DFT results

r2SCAN meta-GGA run on V_O defect in amorphous InGaZnO4 generated with a cooling rate of 270 K/ps, E_F = E_CBM, μ = ½E(O2) (remark: a learned potential made the glass; not checked against measurements) finished: standard deviation of the formation energy over sites, charge state +2 = 0.69 eV